DFT (r2SCAN) gives substitutional Hf on an Zn site with added H near the amorphous Al2O3/amorphous InGaZn4O7 interface (a-InGaZn4O7 side of interface 1, d = 2.3 Å) (remark: one site in one model; one charge is only metastable; the same calculation in HSE06 missed its lab check) a (+3/+2) charge transition level above the a-InGaZn4O7 VBM of 3.85 eV and a (+2/+1) charge transition level above the a-InGaZn4O7 VBM of -1.00 eV.
TASK predicts that oxygen vacancy near the a-HfO2/a-InGaZn4O7 interface (distance to interface 1 = 1.0 Å, in a-HfO2, nearest neighbors 2 × Hf, 1 × Zn) (remark: one site in one model; one charge is only metastable; the defect moves or rebonds away from this site; not converged with the cell's size; a charge may be bound only by the small cell; a lower structure may be missing; the same calculation in HSE06 missed its lab check) has a (+2/+1) charge transition level above the a-InGaZn4O7 VBM of 4.43 eV.